When an oxygen interstitial (Oᵢ) in Bi₆HfO₈(PO₄)₂ (C2, No. 5) (in the growth that favours it most) is calculated with r2SCAN with HSE06 band edges, the formation energy with Fermi level at valence band top (charge +2) is 0.83 eV, the formation energy with Fermi level at valence band top (charge +1) is 1.92 eV, the formation energy with Fermi level at valence band top (charge 0) is 3.11 eV, the formation energy with Fermi level at valence band top (charge -1) is 4.32 eV and the formation energy with Fermi level at valence band top (charge -2) is 5.94 eV.